Calculated properties

Q: What does DFT (PBEsol) give for Ag2ZnIn (space group R3m)?
A: The bulk elastic modulus is 71 GPa.

Task: estimate the DFT (PBEsol) result for TaMoIrPt (space group Pmmm).
Answer: bulk elastic modulus 306 GPa